First-principles data

crystal, symmetry, system, theory, remark, frequency of the lowest Γ-point optical mode (negative values denote imaginary frequencies) [cm-1]
C2 Se1 Te1 Zr4, "P6̄m2, #187", -, DFT-PBEsol, -, 97.59
Au2 Ge1 Hg1 S4, "I4̄2m, #121", -, PET-OMAD-S+D3(BJ) (machine-learned potential), -, -32.49
C₃H₆N₂S, "P2₁/c, #14", -, PET-OMAD-S+D3(BJ) (machine-learned potential), "doubtful: the cells may differ in a second way, such as a distortion that only some of them made, so their differences needn't come from the stated change", 47.54
MgIrRuNiC, Pmmm, -, MACE-MPA-0 (machine-learned potential), -, 76.46
Hg3 S2 Te2 Zn1, "P3m1, #156", -, DFT-PBEsol, -, 16.08
Ca2 Ir1 O4, "I4/mmm, #139", -, BEEF-vdW, -, -124.3
C₈H₂₀AsLiO₄, "C2/c, #15", at 9 GPa, rVV10, -, 41.52
HgBeS2, R3m, -, DFT-PBEsol, -, 57.00
B3P2As, Pmm2, -, PET-OMat-S (machine-learned potential), -, 145.5
Al3 In1 P1 Sb3, "Pmm2, #25", -, SOGGA11, -, 13.47
C10F8N2, P21/c, -, rVV10, -, 19.84
Ge1 Sb2 Se4, "I4̄m2, #119", -, optB88-vdW, -, -133.6
Mn1 Mo1 Nb2 Ta8, "I4/mmm, #139", -, SevenNet-0 (machine-learned potential), -, 51.27
Cd1 Mg3 S3 Te1, "R3m, #160", -, N12, -, 56.97
Al4 As1 Ga2 Sb5, "Pmm2, #25", -, MACE-MPA-0 (machine-learned potential), -, 42.55
Pd3Se2, R32, -, rev-vdW-DF2, -, 115.0